compound & space group & method & result \\
\hline
orthorhombic In(NH$_{3}$)F$_{3}$ & Aem2, orthorhombic & r2SCAN+rVV10 & in-plane conduction-band effective mass 0.54 m_0; n-type DOS effective mass 0.53 m_0; conduction band effective density of states N$_{c}$ at 300 K 9.7e+18 cm⁻³; gap to the next-higher conduction band 3.95 eV; m$_{h}$ 6.2 m_0; intralayer hole effective mass 4.6 m_0 \\
triclinic Ca(OH)I·4H$_{2}$O & P$\bar{1}$, triclinic & r2SCAN+rVV10 & in-plane conduction-band effective mass 0.38 m_0; n-type DOS effective mass 0.40 m_0; conduction band effective density of states N$_{c}$ at 300 K 6.3e+18 cm⁻³; gap to the next-higher conduction band 1.41 eV; m$_{h}$ 1.6 m_0; intralayer hole effective mass 1.1 m_0 \\
monoclinic AgPb$_{5}$Br$_{12}$ & C2/m, monoclinic & r2SCAN+rVV10 & in-plane conduction-band effective mass 18 m_0; n-type DOS effective mass 8.3 m_0; conduction band effective density of states N$_{c}$ at 300 K 6e+20 cm⁻³; CB1–CB2 separation within the CBM spin channel 2.34 eV; m$_{h}$ 11 m_0; intralayer hole effective mass 8.6 m_0 \\
CdTeAt & C2/m & r2SCAN+rVV10 & in-plane conduction-band effective mass 0.27 m_0; n-type DOS effective mass 0.37 m_0; conduction band effective density of states N$_{c}$ at 300 K 5.6e+18 cm⁻³; gap to the next-higher conduction band 1.20 eV; m$_{h}$ 0.58 m_0; intralayer hole effective mass 0.44 m_0 \\
Pt(IO3)4 & P-1 & r2SCAN+rVV10 & in-plane conduction-band effective mass 2.1 m_0; n-type DOS effective mass 2.4 m_0; conduction band effective density of states N$_{c}$ at 300 K 9.2e+19 cm⁻³; gap to the next-higher conduction band 0.51 eV; m$_{h}$ 6.3 m_0; intralayer hole effective mass 6.5 m_0 \\
orthorhombic C$_{4}$H$_{3}$N$_{3}$O$_{4}$Zn & Pca2$_{1}$, orthorhombic & r2SCAN+rVV10 & in-plane conduction-band effective mass 21 m_0; n-type DOS effective mass 15 m_0; conduction band effective density of states N$_{c}$ at 300 K 1.4e+21 cm⁻³; gap to the next-higher conduction band 0.00 eV; m$_{h}$ 6.2 m_0; intralayer hole effective mass 4.4 m_0 \\
triclinic KIn$_{2}$TaCl$_{8}$ & P$\bar{1}$, triclinic & r2SCAN+rVV10 & in-plane conduction-band effective mass 5.2 m_0; n-type DOS effective mass 5.5 m_0; conduction band effective density of states N$_{c}$ at 300 K 3.2e+20 cm⁻³; gap to the next-higher conduction band 0.02 eV; m$_{h}$ 1.1 m_0; intralayer hole effective mass 0.93 m_0 \\
monoclinic NpS$_{2}$I$_{2}$ & C2/m, monoclinic & r2SCAN+rVV10 & in-plane conduction-band effective mass 17 m_0; n-type DOS effective mass 11 m_0; conduction band effective density of states N$_{c}$ at 300 K 9.4e+20 cm⁻³; CB1–CB2 separation within the CBM spin channel 0.00 eV; m$_{h}$ 3.9 m_0; intralayer hole effective mass 3.3 m_0 \\
SrCaI4 & P2/m & r2SCAN+rVV10 & in-plane conduction-band effective mass 0.59 m_0; n-type DOS effective mass 0.83 m_0; conduction band effective density of states N$_{c}$ at 300 K 1.9e+19 cm⁻³; gap to the next-higher conduction band 0.10 eV; m$_{h}$ 0.96 m_0; intralayer hole effective mass 1.9 m_0 \\
monoclinic ScInS$_{3}$ & P2$_{1}$/m, monoclinic & r2SCAN+rVV10 & in-plane conduction-band effective mass 0.79 m_0; n-type DOS effective mass 1.9 m_0; conduction band effective density of states N$_{c}$ at 300 K 6.7e+19 cm⁻³; gap to the next-higher conduction band 0.00 eV; m$_{h}$ 0.84 m_0; intralayer hole effective mass 2.2 m_0 \\
triclinic IrSe$_{2}$ (iridium(IV) selenide) & P$\bar{1}$, triclinic & r2SCAN+rVV10 & in-plane conduction-band effective mass 1.3 m_0; n-type DOS effective mass 3.4 m_0; conduction band effective density of states N$_{c}$ at 300 K 1.6e+20 cm⁻³; gap to the next-higher conduction band 0.23 eV; m$_{h}$ 0.51 m_0; intralayer hole effective mass 0.46 m_0 \\
orthorhombic AgSH (silver(I) hydrosulfide) & Aem2, orthorhombic & r2SCAN+rVV10 & in-plane conduction-band effective mass 0.46 m_0; n-type DOS effective mass 0.49 m_0; conduction band effective density of states N$_{c}$ at 300 K 8.6e+18 cm⁻³; gap to the next-higher conduction band 0.18 eV; m$_{h}$ 0.55 m_0; intralayer hole effective mass 0.43 m_0 \\
orthorhombic PaS$_{2}$Cl & Cmcm, orthorhombic & r2SCAN+rVV10 & in-plane conduction-band effective mass 4.9 m_0; n-type DOS effective mass 16 m_0; conduction band effective density of states N$_{c}$ at 300 K 1.6e+21 cm⁻³; gap to the next-higher conduction band 0.00 eV; m$_{h}$ 0.41 m_0; intralayer hole effective mass 0.29 m_0 \\
C4H8CdO6 & P21/c & r2SCAN+rVV10 & in-plane conduction-band effective mass 0.89 m_0; n-type DOS effective mass 0.89 m_0; conduction band effective density of states N$_{c}$ at 300 K 2.1e+19 cm⁻³; gap to the next-higher conduction band 0.19 eV; m$_{h}$ 3.6 m_0; intralayer hole effective mass 2.5 m_0 \\
monoclinic InSbSeS$_{2}$ & P2$_{1}$/m, monoclinic & r2SCAN+rVV10 & in-plane conduction-band effective mass 0.29 m_0; n-type DOS effective mass 1.1 m_0; conduction band effective density of states N$_{c}$ at 300 K 3e+19 cm⁻³; gap to the next-higher conduction band 0.45 eV; m$_{h}$ 0.53 m_0; intralayer hole effective mass 0.50 m_0 \\
ZrGeSeS3 & Cmc21 & r2SCAN+rVV10 & in-plane conduction-band effective mass 0.58 m_0; n-type DOS effective mass 1.5 m_0; conduction band effective density of states N$_{c}$ at 300 K 4.4e+19 cm⁻³; gap to the next-higher conduction band 0.00 eV; m$_{h}$ 0.53 m_0; intralayer hole effective mass 0.41 m_0 \\
triclinic ZrSe$_{2}$Br$_{2}$ & P$\bar{1}$, triclinic & r2SCAN+rVV10 & in-plane conduction-band effective mass 3.8 m_0; n-type DOS effective mass 5.5 m_0; conduction band effective density of states N$_{c}$ at 300 K 3.3e+20 cm⁻³; gap to the next-higher conduction band 0.41 eV; m$_{h}$ 1.9 m_0; intralayer hole effective mass 2.3 m_0 \\
TaS2BrCl & P-1 & r2SCAN+rVV10 & in-plane conduction-band effective mass 1.4 m_0; n-type DOS effective mass 4.2 m_0; conduction band effective density of states N$_{c}$ at 300 K 2.2e+20 cm⁻³; gap to the next-higher conduction band 0.61 eV; m$_{h}$ 2.2 m_0; intralayer hole effective mass 3.8 m_0 \\
monoclinic HgAs$_{2}$S$_{4}$ & C2/m, monoclinic & r2SCAN+rVV10 & in-plane conduction-band effective mass 0.41 m_0; n-type DOS effective mass 0.43 m_0; conduction band effective density of states N$_{c}$ at 300 K 7.1e+18 cm⁻³; gap to the next-higher conduction band 0.31 eV; m$_{h}$ 1.1 m_0; intralayer hole effective mass 0.76 m_0 \\
monoclinic NH$_{4}$Sn(SO$_{4}$)F & P2$_{1}$/c, monoclinic & r2SCAN+rVV10 & in-plane conduction-band effective mass 0.82 m_0; n-type DOS effective mass 1.4 m_0; conduction band effective density of states N$_{c}$ at 300 K 4.3e+19 cm⁻³; gap to the next-higher conduction band 0.00 eV; m$_{h}$ 7.0 m_0; intralayer hole effective mass 5.1 m_0 \\
Pd2CrO6 & P-1 & r2SCAN+rVV10 & in-plane conduction-band effective mass 3.1 m_0; n-type DOS effective mass 4.8 m_0; conduction band effective density of states N$_{c}$ at 300 K 2.6e+20 cm⁻³; CB1–CB2 separation within the CBM spin channel 1.32 eV; energy separation to the opposite-spin conduction band minimum 1.09 eV; m$_{h}$ 2.6 m_0 \\
monoclinic C4H5ErN2O7S & P21/c & r2SCAN+rVV10 & in-plane conduction-band effective mass 15 m_0; n-type DOS effective mass 8.8 m_0; conduction band effective density of states N$_{c}$ at 300 K 6.5e+20 cm⁻³; gap to the next-higher conduction band 0.00 eV; m$_{h}$ 2.3 m_0; intralayer hole effective mass 1.6 m_0 \\
monoclinic LiRhCl$_{4}$ & P2/m, monoclinic & r2SCAN+rVV10 & in-plane conduction-band effective mass 1.2 m_0; n-type DOS effective mass 4.1 m_0; conduction band effective density of states N$_{c}$ at 300 K 2.1e+20 cm⁻³; gap to the next-higher conduction band 0.48 eV; m$_{h}$ 2.9 m_0; intralayer hole effective mass 2.3 m_0 \\
Na2CaP2S6·8H2O & C2/c & r2SCAN+rVV10 & in-plane conduction-band effective mass 1.1 m_0; n-type DOS effective mass 1.1 m_0; conduction band effective density of states N$_{c}$ at 300 K 2.8e+19 cm⁻³; gap to the next-higher conduction band 0.25 eV; m$_{h}$ 7.3 m_0; intralayer hole effective mass 6.1 m_0 \\
monoclinic RuBrCl$_{5}$ & C2/c, monoclinic & r2SCAN+rVV10 & in-plane conduction-band effective mass 14 m_0; n-type DOS effective mass 8.0 m_0; conduction band effective density of states N$_{c}$ at 300 K 5.6e+20 cm⁻³; CB1–CB2 separation within the CBM spin channel 0.00 eV; m$_{h}$ 2.9 m_0; intralayer hole effective mass 2.0 m_0 \\
monoclinic Hg$_{5}$Re$_{2}$O$_{10}$ & P2$_{1}$/c, monoclinic & r2SCAN+rVV10 & in-plane conduction-band effective mass 0.31 m_0; n-type DOS effective mass 0.45 m_0; conduction band effective density of states N$_{c}$ at 300 K 7.6e+18 cm⁻³; gap to the next-higher conduction band 1.25 eV; m$_{h}$ 3.1 m_0; intralayer hole effective mass 3.4 m_0 \\
monoclinic PtGeS$_{4}$ & P2/m, monoclinic & r2SCAN+rVV10 & in-plane conduction-band effective mass 0.57 m_0; n-type DOS effective mass 1.6 m_0; conduction band effective density of states N$_{c}$ at 300 K 5.2e+19 cm⁻³; gap to the next-higher conduction band 0.85 eV; m$_{h}$ 0.96 m_0; intralayer hole effective mass 2.2 m_0 \\
KF·4H2O & P21/c & r2SCAN+rVV10 & in-plane conduction-band effective mass 0.57 m_0; n-type DOS effective mass 0.57 m_0; conduction band effective density of states N$_{c}$ at 300 K 1.1e+19 cm⁻³; gap to the next-higher conduction band 0.69 eV; hole density-of-states effective mass 27 m_0; valence band effective density of states N$_{v}$ at 300 K 3.5e+21 cm⁻³ \\
triclinic AuSnPSe$_{3}$ & P$\bar{1}$, triclinic & r2SCAN+rVV10 & in-plane conduction-band effective mass 1.1 m_0; n-type DOS effective mass 1.5 m_0; conduction band effective density of states N$_{c}$ at 300 K 4.6e+19 cm⁻³; gap to the next-higher conduction band 0.27 eV; m$_{h}$ 0.71 m_0; intralayer hole effective mass 0.63 m_0 \\
LaPoI & Pmmn & r2SCAN+rVV10 & in-plane conduction-band effective mass 1.1 m_0; n-type DOS effective mass 2.6 m_0; conduction band effective density of states N$_{c}$ at 300 K 1.1e+20 cm⁻³; gap to the next-higher conduction band 0.00 eV; m$_{h}$ 0.83 m_0; intralayer hole effective mass 0.59 m_0 \\
monoclinic BaYbI$_{4}$ & P2/m, monoclinic & r2SCAN+rVV10 & in-plane conduction-band effective mass 0.49 m_0; n-type DOS effective mass 0.72 m_0; conduction band effective density of states N$_{c}$ at 300 K 1.5e+19 cm⁻³; gap to the next-higher conduction band 0.33 eV; VB1–VB2 splitting 0.00 eV \\
orthorhombic Cd(IO$_{3}$)$_{2}$ (cadmium(II) iodate) & P2$_{1}$2$_{1}$2$_{1}$, orthorhombic & r2SCAN+rVV10 & in-plane conduction-band effective mass 1.8 m_0; n-type DOS effective mass 1.8 m_0; conduction band effective density of states N$_{c}$ at 300 K 5.8e+19 cm⁻³; gap to the next-higher conduction band 0.03 eV; m$_{h}$ 3.1 m_0; intralayer hole effective mass 3.7 m_0 \\